DFT results

According to r2SCAN+U, anapaite (Ca2Fe(PO4)2·4H2O) has a pressure derivative of the band gap of -15.2 meV/GPa, a computed band gap volume deformation potential of 1.07 eV, a computed logarithmic volume derivative of the minimum direct bandgap of 1.10 eV, a slope of ln(magnetic moment) vs. ln(volume) of 0.00 and a bulk modulus B of 70.4 GPa.
At the r²SCAN level, Cu3Ag (P4/mmm) shows a plasma frequency ωp of 8.32 eV, a r.m.s. Fermi speed of 11.1 ×10⁵ m/s, a bulk resistivity × electron mean free path of 8.16 ×10⁻¹⁶ Ω m², a min. plasma freq. of 8.08 eV, an ωp,max of 8.78 eV and a product of resistivity and electron mean free path along the most favourable axis of 8.07 ×10⁻¹⁶ Ω m².
According to r²SCAN, PdGaGe (F-43m) has a ⟨q_Bader⟩(Pd) of -0.77 e, a ⟨q_Bader⟩(Ga) of 0.57 e and a ⟨q_Bader⟩(Ge) of 0.20 e.
At the r²SCAN level, Sc3HfN4 (Cmmm) shows a computed E_gap of 0.00 eV.
At the r²SCAN level, Pd8ZnSb2 (Immm) shows a volume-normalized absorption cross section of a small nanosphere in water (400–700 nm) of 20 μm²/μm³ and a volume-normalized absorption cross section of a small nanosphere in water (700–1350 nm) of 4.4 μm²/μm³.
At the r2SCAN+U+rVV10 level, CsMnScCl6 (P312) shows a m(Mn) of 4.49 μB.
At the r²SCAN level, Ba2Pt6ZnSi (R-3m) shows a volume-normalized absorption cross section of a small nanosphere in water (400–700 nm) of 14 μm²/μm³ and a volume-normalized absorption cross section of a small nanosphere in water (700–1350 nm) of 5.3 μm²/μm³.
At the r²SCAN level, TaRuPt2 (I4/mmm) shows a computed E_gap of 0.00 eV.